Computed values

Hf2Zr3C5 [C2/m], (100) surface, 4.7 Å film / HSE / density of states within about 0.2 eV of the Fermi level: 0.674 states/eV per atom
Nb2Ru3Al [P4/mmm], (110) surface, 6.6 Å film / HSE (remark: doubtful) / density of states within about 0.2 eV of the Fermi level: 0.512 states/eV per atom
La4Sc (110) surface [I4/mmm], 7.7 Å thick / HSE / density of states within about 0.2 eV of the Fermi level: 1.423 states/eV per atom
HfN, (11-20) thin film, around 8 angstroms thick, outermost hafnium swapped out for zirconium / GGA-PBEsol / density of states within about 0.2 eV of the Fermi level: 0.367 states/eV per atom
YPt2Al [R-3m], (11-20) surface, 4.3 Å film / optB88-vdW (remark: doubtful) / density of states within about 0.2 eV of the Fermi level: 0.303 states/eV per atom
Ca3Pd2Ag (110) surface [P4/mmm], 5.0 Å thick / LDA / density of states within about 0.2 eV of the Fermi level: 0.389 states/eV per atom
Ni3In4 (001) surface [C2/m], 9.8 Å thick / GGA-PBEsol / density of states within about 0.2 eV of the Fermi level: 0.618 states/eV per atom
Y2ZnAl [Fm-3m], (110) surface, 5.0 Å film / r²SCAN / density of states within about 0.2 eV of the Fermi level: 0.934 states/eV per atom